Within HSE06, Li3SbSe4 (P-42m) is found to have a theoretical least direct gap of 1.84 eV, a density of 3.53 g/cm³ and an energy above competing phases of 84 meV/atom. rubidium silver copper fluoride (RbAgCuF5) (C2/c, no. 15) was studied in r2SCAN, where its density equals 4.76 g/cm³, its energy above competing phases equals 30 meV/atom, its cohesive energy equals 3.46 eV/atom and its states at Fermi level equals 0.14 per eV per atom. LiSc4Mg5 intermetallic (P4/mmm, no. 123) was studied in PBE, where its density equals 2.25 g/cm³, its energy above competing phases equals 4 meV/atom, its cohesive energy equals 2.60 eV/atom and its states at Fermi level equals 1.02 per eV per atom. Within r2SCAN, lanthanum rhodium silicide (LaRh3Si2) (Imma, no. 74) is found to have a density of 8.49 g/cm³, an energy above competing phases of -56 meV/atom, a cohesive energy of 6.05 eV/atom and a states at Fermi level of 0.16 per eV per atom. cobalt diiodide (Pnnm, no. 58) was studied in r2SCAN+U+rVV10, where its net magnetic moment equals 0.0 μB/atom. CsCa4Bi3 (P4/mmm) was studied in PBE, where its volume equals 44 Å³/atom. actinium titanium molybdenum oxide (Ac2TiMoO6) (P2_1/c, no. 14) was studied in r2SCAN+U, where its largest atomic moment equals 1.68 μB, its magnetisation equals 0.17 T and its lead of parallel spins over the best other order equals -53 meV per magnetic atom. Within r2SCAN+rVV10, copper magnesium titanium oxide (Cu2Mg4TiO8) (I4/mmm, no. 139) is found to have a formation energy of -2.4 eV/atom. zinc-blende scandium monophosphide was studied in HSE06, where its theoretical least direct gap equals 2.43 eV and its density equals 2.43 g/cm³. Measurements on ScP (Fm-3m) find a band gap of 1.1 eV and a density of 3.28 g/cm³ (X-ray). Within PBE, lithium selenogallate (R32, no. 155) is found to have a net magnetic moment of 0.0 μB/atom. Within PBE, RbCdAs (P4/nmm) is found to have a theoretical least direct gap of 0.15 eV. K2NaMoO3F3 (P4_2nm, no. 102) was studied in r2SCAN, where its formation energy equals -2.6 eV/atom. Within r2SCAN, LiBi2OsO6 (P21/c) is found to have a density of 9.51 g/cm³, an energy above competing phases of 15 meV/atom and a cohesive energy of 4.52 eV/atom. MnO3Cl (Cmc21) was studied in PBE, where its density equals 1.94 g/cm³, its energy above competing phases equals 14 meV/atom and its cohesive energy equals 3.93 eV/atom. Within GW (G0W0@r2SCAN), potassium indium sulfide (KInS2) (R-3m, no. 166) (start: r²SCAN) is found to have a theoretical band gap of 3.2 eV. Within PBE, praseodymium iridium boride (PrIr4B4) (P4_2/n, no. 86) is found to have a bulk modulus of 233 GPa. potassium thallium gallium fluoride (KTl2GaF6) (R-3, no. 148) was studied in r2SCAN+rVV10, where its formation energy equals -2.6 eV/atom. CdPdCl4 (P-42c) was studied in HSE06, where its theoretical least direct gap equals 2.55 eV. sodium molybdenum fluoride (NaMoF4) (C2/c, no. 15) was studied in HSE06, where its largest atomic moment equals 1.62 μB and its magnetisation equals 0.00 T. NdPd2Ag5 intermetallic (I4/mmm, no. 139) was studied in r2SCAN (remark: 4f moments left out), where its net magnetic moment equals 0.0 μB/atom. VBO4 (I-4) was studied in r2SCAN, where its theoretical least direct gap equals 3.31 eV. mitrofanovite Pt3Te4 was studied in r2SCAN+rVV10, where its net magnetic moment equals 0.0 μB/atom. Within r2SCAN, Cs2PbTa2O7 (R-3m) is found to have a volume of 25 Å³/atom. Within PBEsol, LuHf2TaO8 (Cmc21) is found to have a formation energy of -3.4 eV/atom.